Mg6ZnInGa (P-62c, #190) | MS2 (remark: doubtful: it includes the strain energy of another functional's geometry) | energy of mixing from Mg6ZnGa2 and Mg6ZnIn2 in the P-62m structure 4.846 meV/atom